Simulation summary

NaCu₄TeSe₃ in P6̄m2, no. 187 | r2SCAN meta-GGA | formation energy -0.31 eV/atom